First-principles data

Compound & System & Functional & Remark & Result \\
\hline
pre-reaction complex of the gas-phase ligand exchange Al(CH3)2Cl + SiH3N(CH3)2 → Al(N(CH3)2)(CH3)Cl + SiH3CH3 & spin singlet & PW6B95-D3(BJ)//ωB97X-D3(BJ) & not checked against measurements & H_rel (298 K, separated reactants as zero) -108.9 kJ/mol \\
surface decomposition of MoI2* to MoI* + I* on the Si termination of Mo3Si(110) & - & harmonic transition-state theory on rev-vdW-DF2 & this method missed its lab check on barriers & log₁₀ of the forward rate constant kf (s⁻¹) at 200 °C 7.4; log₁₀ of the forward rate constant kf (s⁻¹) at 300 °C 8.3; log₁₀ of the forward rate constant kf (s⁻¹) at 400 °C 9.0; 300 °C reverse rate constant per site at unit coverages, log10(k/s⁻¹) 12.1 \\
gadolinium-doped Al0.83Sc0.17N, hexagonal BN-like polymorph with planarity enforced, 8.33% cation-site doping & fully relaxed, single Al36Sc8Gd4N48 SQS & r²SCAN & not checked against measurements & ΔE vs. wurtzite (B4) 180.2 meV per formula unit \\
bare cubic TaN(100), distorted & surface Ta atom (bonded to 5 N, and to Cl of the adsorbate; 0.6 Å below the adsorbate-free surface's top heavy atom) beside reacted ClF3 (split into Cl (on Ta) and 3 × F (on Ta)), coverage 0.65 per nm² & r²SCAN on r²SCAN+rVV10 geometries & the thin slab distorts; the surface is metastable, as it has a lower form; other products may be lower & net Bader charge of the tantalum atom in the ground state 2.09 e; Bader charge of Ta with the core hole (hole charge included) 1.58 e \\
aqueous conversion of [Ce(C2O4)2(H2O)4]⁻ (dodecahedral, doublet, ligand bound by 4 carboxyl O) to [Ce(C2O4)2(H2O)3]⁻ (capped octahedral, doublet, ligand bound by 4 carboxyl O) & balanced by liquid water; ligand, in any protonation state: oxalate & r²SCAN-D4/SMD//B3LYP-D4 with no outer waters & not checked against measurements; Ce's f orbital was held fixed, which can move it by several kJ/mol & standard Gibbs energy change at 25 °C 1.8 kJ/mol \\
bcc Mo Σ19 (116)[1-10] symmetric tilt grain boundary containing B & one impurity atom per 0.61 nm² & r²SCAN & only its sign was checked against measurements & Rice-Wang change in work of separation per solute atom, solute at its most stable site on either fracture surface (negative if embrittling) 0.33 eV; change in work of separation per unit area (solute at its most stable site on either fracture surface) 0.09 J m⁻² \\
a free-standing (010) film of 6 cation layers cut from monoclinic (P21/c) Hf0.5Zr0.5O2 & Hf and Zr in alternate planes, 1×2 cell, bare & r²SCAN+rVV10 & not checked against measurements & specific surface energy (mean of both faces) 1.69 J m⁻²; ΔE_tot w.r.t. the bulk P21/c phase 466.3 meV per cation; abs(E_vac(top face) − E_vac(bottom face)) 0.02 eV \\
non-crystalline In–Ga–Zn oxide with [In]:[Ga]:[Zn] = 1:3:6 & O atom (bonded to 2 Ga and 2 Zn; 3.07 Å from the defect) at an O vacancy holding one H (charge -1; as H on metal; the missing O was bonded to 1 In, 2 Ga and 1 Zn; nearest metals Ga at 1.7 Å, Ga at 1.7 Å, Zn at 1.9 Å, In at 2.6 Å and Ga at 3.2 Å) & HSE06 on r²SCAN geometries & such values missed their lab check; a learned potential made the glass; metals trap two of the electrons, and in HSE06 such forms are almost never as stable as charge +1 & ¹⁷O quadrupole coupling constant (C_Q) 2.72 MHz \\
free-standing (110) slab of monoclinic (P21/c) HfO2 with 12 cation layers & nothing adsorbed on either face & PBEsol on r²SCAN+rVV10 geometries & not checked against measurements & specific surface energy (mean of both faces) 1.53 J m⁻²; ΔE_tot w.r.t. the bulk P21/c phase 301.8 meV per cation; abs(E_vac(top face) − E_vac(bottom face)) 0.00 eV \\
interstitial O in a stack of orthorhombic Hf0.5Zr0.5O2 between TiN(111) electrodes with 5.6 more O per nm² & distance to the outermost electrode plane 1.2 Å, interface 1, sheet density 6.3×10¹³ cm⁻² & r²SCAN & one site in one model; the defect moves or rebonds away from this site; the oxide holds a little charge at the Fermi level; only its sign was checked against measurements & ΔΦe, positive for increasing effective work function 0.01 eV \\
gas-phase reaction RhCp(CO)(CNMe) → RhCp(CO) + CNMe & CNMe: methyl isocyanide & a collision-limit estimate on PBE0-D3(BJ) & not checked against measurements; a ground state's spin is unsure & log10 k∞ (s⁻¹), upper bound, 200 °C -9.0; log10 k∞ (s⁻¹), upper bound, 300 °C -4.4; log10 k∞ (s⁻¹), upper bound, 400 °C -1.1 \\
O-vacancy defect near the SiO2–4H-SiC(11-20) interface & d = 2.0 Å from interface 1 into a-SiO2, local coordination 2 × Si & TASK & one site in one model; a metastable level in HSE06; the defect moves or rebonds away from this site; a nearby site is lower; a lower state of another sort isn't counted; the carrier is trapped on other atoms nearby; not converged with the cell's size; the same calculation in HSE06 missed its lab check & ε(-1/-2) − E_VBM, 4H-SiC 1.81 eV \\